## Ga3LiNaNi2 (R3m)
r²SCAN results
volume: 15.3 Å³ per atom

## NaSrTiTaN4 (P4/nmm)
r²SCAN results
density: 5.54 g/cm³
energy above competing phases: 65 meV/atom
cohesive energy: 5.63 eV/atom

## MoSb3 (Cmce)
r2SCAN+D4 results
density: 8.35 g/cm³
energy above competing phases: 41 meV/atom
states at Fermi level: 0.36 per eV per atom

## SiC (I-43d)
r²SCAN results
bulk modulus: 221 GPa
measured: SiC (cubic, F-43m): bulk modulus = 210 GPa (polycrystal, 293 K)